DFT results

We ran r²SCAN+SOC on CdZn2O3 (Cmc21) and found that its mixing energy relative to ZnO and CdO in the P63mc structure is -1.221 meV/atom.